GAM predicts that Ga2SbP [Pmc21] has a K_0 of 54 GPa. SevenNet-l3i5 (machine-learned potential) predicts that NiAg₃ [P6₃/mmc] has a K_0 of 124 GPa. MACE-MPA-0 (machine-learned potential) predicts that Al₃SiCP₂N [Cm] has a K_0 of 111 GPa. HSE06 hybrid DFT predicts that YMnC [P4₂/mmc] (remark: not the ground state; doubtful) has a K_0 of 93 GPa.